DFT results

Crystal, System, Method, Remark, Spin population summed over all Cl atoms [electrons], Spin population summed over all Ga atoms [electrons], Spin population summed over all O atoms [electrons], Spin population summed over all Zr atoms [electrons]
monoclinic zirconia, "Cl(O)-Ga(Zr) associate, S = 1/2 center of charge +1 and roughly C1 symmetry, on the O site coordinated by 3 Zr at 2.09 Å on average", PBEsol on HSE06 geometries, this charge is never the stable one, 0.02, 0.00, 1.00, -0.02